ωB97M-V//ωB97X-D3(BJ) run on loss of Br⁻ from CBr2I2 on gas-phase electron attachment to leave neutral CBrI2 (remark: not checked against measurements) finished: 0 K thermochemical limit for the reaction = -1.06 eV
B2GP-PLYP-D3(BJ)//ωB97X-D3(BJ) run on dissociative electron attachment to gas-phase MgBr(NH2) producing MgBr⁻ and NH2 (remark: not checked against measurements) finished: 0 K thermochemical limit for the reaction = 1.91 eV
PBE0-D3(BJ)//ωB97X-D3(BJ) run on the gas-phase dissociative electron attachment e⁻ + GeMe3(CF3) → GeMe3 + CF3⁻ (remark: not checked against measurements) finished: 0 K thermochemical limit for the reaction = 1.87 eV
ωB97M-V//ωB97X-D3(BJ) run on dissociative electron attachment to gas-phase MnBr(CO)3 producing MnBr(CO)2⁻ and CO (remark: not checked against measurements; the double hybrid and the other functionals disagree; a ground state's spin is unsure; spin-contaminated) finished: 0 K thermochemical limit for the reaction = -1.06 eV
PBE0-D3(BJ)//ωB97X-D3(BJ) run on gas-phase dissociative ionization e⁻ + CH3C≡CH → C2H + CH3⁺ + 2 e⁻, parent molecule: propyne finished: 0 K thermochemical limit for the reaction = 15.47 eV
PBE0-D3(BJ)//ωB97X-D3(BJ) run on reaction SbOF2(g) + e⁻ → SbF2⁺(g) + O⁻(g) + e⁻ (remark: not checked against measurements) finished: 0 K thermochemical limit for the reaction = 10.48 eV
r2SCAN-D4//ωB97X-D3(BJ) run on gas-phase ion-pair formation e⁻ + Hacac → acac⁺ (rearranged) + H⁻ + e⁻, parent molecule: acetylacetone (enol), acac: the neutral radical of the acetylacetonato ligand (remark: not checked against measurements) finished: 0 K thermochemical limit for the reaction = 11.71 eV
r2SCAN-D4//ωB97X-D3(BJ) run on gas-phase dissociative electron attachment e⁻ + Ti(C5Me5) → Ti⁻ + C5Me5 (remark: not checked against measurements; a ground state's spin is unsure) finished: 0 K thermochemical limit for the reaction = 3.00 eV